DFT results

## 4H-SiC in P63mc, interstitial Na, 4H polytype, charge +1, no free-carrier scattering, 1e20 defects/cm³, averaged over directions
r2SCAN + T-matrix and Boltzmann transport results
remark: this method missed its lab check on dopants that give free carriers; the defect's scattering is probably a little low
lattice thermal conductivity κL at 300 K with the defect modeled as a massless force-constant perturbation: 323 W/m·K